{"formula": "VCr2Mn", "sg": "F-43m", "case": "(110) surface, 10.0 Å film", "xc": "SevenNet-l3i5 (machine-learned potential)", "surface energy [J/m2]": 3.08}
{"formula": "CsTl2NbTe4", "sg": "I-42m", "case": "(100) surface, 20.5 Å film", "xc": "r2SCAN", "electron affinity [eV]": 3.92}
{"formula": "Ru5Co", "sg": "P-3m1", "case": "Ni_Co, 25% Ni", "xc": "PBEsol", "lattice constant a [Å]": 2.673, "lattice constant c [Å]": 25.02, "mean distance from the doped site to its 12 nearest neighbours [Å]": 2.614, "change in volume per atom [%]": 0.110}
{"formula": "HfPtSi", "sg": "Pnma", "case": "Ir_Pt, 1 in 8", "xc": "HSE06", "substitution energy [eV]": 0.06}
{"formula": "TaSn2(0001)", "sg": "P6_222", "case": "7.4 Å film", "xc": "r2SCAN", "work function [eV]": 4.25}
{"formula": "Pt2Ga2Al", "sg": "P-3m1", "case": "Sn substituting for Ga, 1 in 18", "xc": "r2SCAN", "density of states within about 0.4 eV of the Fermi level [states/eV per atom]": 0.183}
{"formula": "SrPO3F", "sg": "P2_1/c", "case": "S_F, 1 in 4", "xc": "PBEsol", "substitution energy [eV]": 5.36}
{"formula": "HfZrIrNi", "sg": "F-43m", "xc": "r2SCAN", "lattice constant a [Å]": 6.471, "density [g/cm³]": 12.76, "mean distance to the nearest neighbour [Å]": 2.802, "mean distance from Ni to its 8 nearest neighbours [Å]": 2.802}